First-principles data

According to DFT (r2SCAN), an In atom (bonded to 5 O; 2.50 Å from the defect) at an O vacancy (charge +2; the missing O was bonded to 3 In; nearest metals In at 2.5 Å, In at 2.6 Å, In at 3.0 Å, Zn at 3.2 Å and Zn at 3.4 Å) in a-In–Ga–Zn–O with cation ratio In:Ga:Zn = 3:1:2 (remark: such values missed their lab check, which had only other elements; a learned potential made the glass) has a quadrupole coupling C_Q of ¹¹⁵In of 400 MHz and a field-gradient asymmetry η of 0.18.

At the r2SCAN with semicore states level, an In atom (bonded to 6 O at 2.17 to 2.33 Å) in non-crystalline In-Zn oxide of metal composition In:Zn = 2:1 (sample 4, generated by quenching, no defect introduced) (remark: such values missed their lab check, which had only other elements; a learned potential made the glass) shows a quadrupole coupling C_Q of ¹¹⁵In of -166 MHz.

At the LAK on r2SCAN geometries level, an In atom (with a share of the trapped electrons; neighbours O at 2.06, 2.15 and 2.33 Å; nearest metal Zn at 2.61 Å; 5.18 Å from the defect) at interstitial H (charge -1; as a hydroxyl; nearest metals Zn at 2.3 Å, Zn at 2.3 Å, Zn at 2.5 Å, Zn at 2.5 Å and In at 2.6 Å) in non-crystalline In-Zn oxide of metal composition In:Zn = 1:5 (remark: such values missed their lab check, which had only other elements; a learned potential made the glass; it may ionize in a larger cell; metals trap two of the electrons, and in HSE06 such forms are almost never as stable as charge +1) shows a quadrupole coupling C_Q of ¹¹⁵In of -384 MHz and a field-gradient asymmetry η of 0.56.

At the DFT (r2SCAN) level, an In atom (bonded to 5 O; 2.76 Å from the defect) at interstitial H (charge -1; as H on metal; nearest metals In at 1.9 Å, In at 2.8 Å, In at 2.8 Å, In at 3.1 Å and In at 3.5 Å) in amorphous In2O3 (remark: such values missed their lab check, which had only other elements; a learned potential made the glass; usually not the lowest form at this charge) shows a quadrupole coupling C_Q of ¹¹⁵In of 264 MHz and a field-gradient asymmetry η of 0.19.

At the LAK on r2SCAN geometries level, an In atom (bonded to 5 O at 2.05 to 2.19 Å) in non-crystalline In-Ga oxide of metal composition In:Ga = 1:5 (sample 5, generated by quenching, no defect introduced) (remark: such values missed their lab check, which had only other elements; a learned potential made the glass) shows a quadrupole coupling C_Q of ¹¹⁵In of 135 MHz.

At the DFT (r2SCAN) level, an In atom (bonded to 5 O; 2.66 Å from the defect) at an O vacancy with one H 4.4 Å away (charge +1; as H on metal; the missing O was bonded to 1 In and 2 Ga; the metals nearest to the vacant site are Ga at 2.1 Å, Ga at 2.5 Å, In at 2.7 Å, In at 3.1 Å and Ga at 3.2 Å) in non-crystalline In-Ga oxide of metal composition In:Ga = 2:1 (remark: such values missed their lab check, which had only other elements; a learned potential made the glass) shows a quadrupole coupling C_Q of ¹¹⁵In of 192 MHz and a field-gradient asymmetry η of 0.73.

According to r2SCAN with semicore states, an In atom (bonded to 6 O at 2.06 to 2.36 Å) in a-In–Ga–Zn–O with cation ratio In:Ga:Zn = 4:1:1 (sample 6, generated by quenching, no defect introduced) (remark: such values missed their lab check, which had only other elements; a learned potential made the glass) has a quadrupole coupling C_Q of ¹¹⁵In of 101 MHz.

According to r2SCAN with semicore states, an In atom (bonded to 6 O at 2.12 to 2.30 Å) in amorphous In-Ga-Zn oxide (In:Ga:Zn = 1:4:1) (defect-free, quenched sample 8) (remark: such values missed their lab check, which had only other elements; a learned potential made the glass) has a quadrupole coupling C_Q of ¹¹⁵In of -212 MHz.

At the LAK on r2SCAN geometries level, an In atom (bonded to 6 O; to 5 O without the defect; 3.84 Å from the defect) at an O vacancy holding two H (charge +2; as one H on metal and a hydroxyl; the missing O was bonded to 2 In and 2 Zn; nearest metals In at 2.1 Å, In at 2.2 Å, Zn at 2.6 Å, Zn at 3.1 Å and Zn at 3.2 Å) in amorphous In-Ga-Zn oxide (In:Ga:Zn = 2:1:3) (remark: such values missed their lab check, which had only other elements; a learned potential made the glass) shows a quadrupole coupling C_Q of ¹¹⁵In of 89 MHz.

At the DFT (r2SCAN) level, an In atom (bonded to 6 O; 3.26 Å from the defect) at an O vacancy with one H 2.8 Å away (charge -1; as H on metal; the missing O was bonded to 3 In; the metals nearest to the vacant site are In at 1.5 Å, In at 1.9 Å, In at 2.3 Å, In at 2.8 Å and In at 3.4 Å) in non-crystalline In-Zn oxide of metal composition In:Zn = 5:1 (remark: such values missed their lab check, which had only other elements; a learned potential made the glass; metals trap two of the electrons, and in HSE06 such forms are almost never as stable as charge +1) shows a quadrupole coupling C_Q of ¹¹⁵In of 209 MHz and a field-gradient asymmetry η of 0.45.

According to LAK on r2SCAN geometries, an In atom (bonded to 5 O; 3.85 Å from the defect) at interstitial H (charge -1; as a hydroxyl; nearest metals Ga at 2.5 Å, Ga at 2.6 Å, In at 2.7 Å, In at 3.2 Å and Ga at 3.2 Å) in non-crystalline In-Ga oxide of metal composition In:Ga = 1:2 (remark: such values missed their lab check, which had only other elements; a learned potential made the glass; metals trap two of the electrons, and in HSE06 such forms are almost never as stable as charge +1; the sign means little, as η is near 1) has a quadrupole coupling C_Q of ¹¹⁵In of -106 MHz.

At the DFT (r2SCAN) level, an In atom (bonded to 5 O; 3.66 Å from the defect) at an O vacancy (charge +2; the missing O was bonded to 2 In and 2 Zn; nearest metals Zn at 2.2 Å, In at 2.5 Å, Zn at 2.6 Å, In at 2.7 Å and Zn at 3.6 Å) in a-In–Ga–Zn–O with cation ratio In:Ga:Zn = 3:1:1 (remark: such values missed their lab check, which had only other elements; a learned potential made the glass) shows a quadrupole coupling C_Q of ¹¹⁵In of -215 MHz and a field-gradient asymmetry η of 0.58.

According to HSE06 on r2SCAN geometries, an In atom (bonded to 6 O; 2.80 Å from the defect) at interstitial H (charge +1; as a hydroxyl; nearest metals Ga at 2.4 Å, In at 2.6 Å, In at 2.7 Å, In at 2.8 Å and In at 3.1 Å) in non-crystalline In-Ga oxide of metal composition In:Ga = 3:1 (remark: such values missed their lab check, which had only other elements; a learned potential made the glass) has a quadrupole coupling C_Q of ¹¹⁵In of -252 MHz.

At the HSE06 on r2SCAN geometries level, an In atom (neighbours O at 2.08, 2.08, 2.10, 2.22 and 2.38 Å; nearest metal Zn at 3.00 Å; 2.56 Å from the defect) at an O vacancy (charge +2; the missing O was bonded to 1 In, 1 Ga and 2 Zn; nearest metals Zn at 2.1 Å, Zn at 2.3 Å, Ga at 2.3 Å, In at 2.6 Å and Ga at 2.9 Å) in amorphous In-Ga-Zn oxide (In:Ga:Zn = 1:1:4) (remark: such values missed their lab check, which had only other elements; a learned potential made the glass) shows a quadrupole coupling C_Q of ¹¹⁵In of 344 MHz and a field-gradient asymmetry η of 0.34.

According to HSE06 on r2SCAN geometries, an In atom (bonded to 6 O; 2.34 Å from the defect) at interstitial H (charge -1; as a hydroxyl; nearest metals In at 2.3 Å, Ga at 2.5 Å, Ga at 2.6 Å, Ga at 2.7 Å and Zn at 3.0 Å) in a-In–Ga–Zn–O with cation ratio In:Ga:Zn = 2:3:1 (remark: such values missed their lab check, which had only other elements; a learned potential made the glass; metals trap two of the electrons, and in HSE06 such forms are almost never as stable as charge +1; includes a lasting rearrangement of the glass) has a quadrupole coupling C_Q of ¹¹⁵In of 120 MHz.

According to LAK on r2SCAN geometries, an In atom (bonded to 5 O at 2.08 to 2.19 Å) (the higher in coupling of 2 such) in a-In–Ga–Zn–O with cation ratio In:Ga:Zn = 5:1:6 (sample 6, generated by quenching, no defect introduced) (remark: such values missed their lab check, which had only other elements; a learned potential made the glass) has a quadrupole coupling C_Q of ¹¹⁵In of 174 MHz.

According to DFT (r2SCAN), an In atom (with a share of the trapped electrons; neighbours O at 2.10, 2.17, 2.24, 2.37 and 2.49 Å; nearest metal In at 3.07 Å; 1.82 Å from the defect) at an O vacancy with one H 2.2 Å away (charge -1; as H on metal; the missing O was bonded to 2 In and 1 Zn; the metals nearest to the vacant site are In at 1.6 Å, In at 1.8 Å, Zn at 2.3 Å, In at 3.2 Å and In at 3.3 Å) in amorphous In-Zn oxide (In:Zn = 1:1) (remark: such values missed their lab check, which had only other elements; a learned potential made the glass; the structure isn't a minimum in HSE06; it may ionize in a larger cell; metals trap two of the electrons, and in HSE06 such forms are almost never as stable as charge +1) has a quadrupole coupling C_Q of ¹¹⁵In of -239 MHz and a field-gradient asymmetry η of 0.77.

According to LAK on r2SCAN geometries, an In atom (bonded to 6 O at 2.12 to 2.32 Å) in a-In–Ga–Zn–O with cation ratio In:Ga:Zn = 2:1:2 (sample 7, generated by quenching, no defect introduced) (remark: such values missed their lab check, which had only other elements; a learned potential made the glass) has a quadrupole coupling C_Q of ¹¹⁵In of 85 MHz.

At the LAK on r2SCAN geometries level, an In atom (bonded to 5 O; 3.94 Å from the defect) at an O vacancy (charge +2; the missing O was bonded to 1 In, 2 Ga and 1 Zn; nearest metals In at 2.3 Å, Ga at 2.3 Å, Ga at 2.4 Å, Zn at 2.9 Å and Ga at 3.0 Å) in a-In–Ga–Zn–O with cation ratio In:Ga:Zn = 3:2:1 (remark: such values missed their lab check, which had only other elements; a learned potential made the glass) shows a quadrupole coupling C_Q of ¹¹⁵In of -320 MHz.

At the LAK on r2SCAN geometries level, an In atom (bonded to 5 O; 3.89 Å from the defect) at an O vacancy holding two H (charge 0; as two H on metals; the missing O was bonded to 1 In, 2 Ga and 1 Zn; nearest metals Ga at 1.7 Å, Zn at 1.8 Å, In at 2.2 Å, Ga at 3.1 Å and In at 3.7 Å) in amorphous In-Ga-Zn oxide (In:Ga:Zn = 2:1:1) (remark: such values missed their lab check, which had only other elements; a learned potential made the glass) shows a quadrupole coupling C_Q of ¹¹⁵In of -190 MHz.

According to HSE06 on r2SCAN geometries, an In atom (bonded to 5 O; to 6 O without the defect; 2.28 Å from the defect) at an O vacancy (charge +2; the missing O was bonded to 2 In and 1 Zn; nearest metals Zn at 2.2 Å, In at 2.3 Å, In at 2.9 Å, Ga at 3.0 Å and In at 3.6 Å) in a-In–Ga–Zn–O with cation ratio In:Ga:Zn = 10:1:1 (remark: such values missed their lab check, which had only other elements; a learned potential made the glass) has a quadrupole coupling C_Q of ¹¹⁵In of -237 MHz.

According to LAK on r2SCAN geometries, an In atom (bonded to 6 O at 2.11 to 2.39 Å) in a-In–Ga–Zn–O with cation ratio In:Ga:Zn = 1:1:2 (sample 7, generated by quenching, no defect introduced) (remark: such values missed their lab check, which had only other elements; a learned potential made the glass) has a quadrupole coupling C_Q of ¹¹⁵In of -131 MHz.

At the DFT (r2SCAN) level, an In atom (bonded to 6 O; 3.69 Å from the defect) at interstitial H (charge -1; as a hydroxyl; nearest metals Zn at 2.3 Å, Zn at 2.4 Å, Zn at 2.4 Å, In at 2.7 Å and Zn at 2.8 Å) in non-crystalline In-Zn oxide of metal composition In:Zn = 1:3 (remark: such values missed their lab check, which had only other elements; a learned potential made the glass; it may ionize in a larger cell; metals trap two of the electrons, and in HSE06 such forms are almost never as stable as charge +1; includes a lasting rearrangement of the glass) shows a quadrupole coupling C_Q of ¹¹⁵In of 308 MHz and a field-gradient asymmetry η of 0.17.

At the LAK on r2SCAN geometries level, an In atom (bonded to 6 O; to 5 O without the defect; 3.42 Å from the defect) at an O vacancy (charge +2; the missing O was bonded to 1 In and 3 Zn; nearest metals Zn at 2.3 Å, In at 2.4 Å, Zn at 2.8 Å, Zn at 2.9 Å and Zn at 3.0 Å) in non-crystalline In-Zn oxide of metal composition In:Zn = 1:2 (remark: such values missed their lab check, which had only other elements; a learned potential made the glass; the sign means little, as η is near 1) shows a quadrupole coupling C_Q of ¹¹⁵In of -279 MHz.